Simulation summary

DFT (LDA) gives v_As (q = 0) (site 2 of 6) in GaAlAs2 (No. 156) (36-atom cell, chemical potentials of the pure elements) (remark: doubtful: it includes the strain energy of another functional's geometry) a formation enthalpy of 3.4 eV.

SevenNet-0 (machine-learned potential) gives KInTe2 (No. 122) (remark: doubtful: the cell is unstable against strain in DFT) an arithmetic mean of the Voigt and Reuss shear moduli of 6.07 GPa, an E_VRH of 16.18 GPa, an elastic tensor component C11 of 30.03 GPa, an elastic tensor component C12 of 15.82 GPa, an elastic tensor component C13 of 11.99 GPa and an elastic tensor component C33 of 16.13 GPa.

PBE0 predicts that v_Se (q = 0) in BaAl2Se2Te2 (No. 66) (28 atoms per supercell) has a computed widest DOS gap near the Fermi level EF of 2.800 eV and a computed energy gap between occupied and unoccupied states of 2.800 eV.

r²SCAN+D4 predicts that Mg2CdS2Se (No. 36) has a computed smallest direct gap of 2.934 eV.